PBEsol predicts that TiCrIrZn (F-43m) (-2% uniaxial strain along [001]) has a density of electronic states g(E) within roughly 0.2 eV on either side of the Fermi level of 0.269 states/eV per atom, an average Fermi velocity of 2.205 10⁵ m/s, an electron spin polarization in an energy window around E_F of -67.74 %, a largest local spin magnetic moment μ_spin of 2.798 Bohr magnetons, a magnetocrystalline anisotropy energy (positive for an easy axis) of -0.086 meV/atom and a magnetocrystalline anisotropy constant K (K > 0 for an easy axis) of -1.002 MJ/m³.

PET-OMat-S (machine-learned potential) gives Cd3 Hg2 S4 Te1 (Imm2, orthorhombic) (remark: without LO-TO splitting) a maximum zone-center phonon frequency (no LO-TO splitting) of 254 cm-1.

r2SCAN gives Ca1 O5 Rh1 Sr2 (Immm, orthorhombic) a ρ of 5.153 g/cm3, a nearest-neighbor distance averaged over all atoms of 2.175 Å, an a of 3.716 Å, a lattice parameter b of 5.845 Å, a c-axis lattice parameter of 11.82 Å and an avg. NN distance at the Ca site (10 neighbors) of 2.800 Å.

Experiment gives USb2 (tetragonal, P4/nmm) a density of 10.04 g/cm³. PBEsol predicts that USb2 (Pa-3) has a ρ of 8.239 g/cm3, a nearest-neighbor distance averaged over all atoms of 2.930 Å, an a of 7.295 Å and a shortest interatomic distance involving U of 3.053 Å.